Simulation summary

formula & symmetry & case & method & softest optical mode frequency at q = 0 (negative if unstable) [cm-1] \\
\hline
Rb$_{2}$PdF$_{3}$Cl & Amm2, #38 & +4.5% [001]/[010] shear strain & DFT-PBEsol & 65.10 \\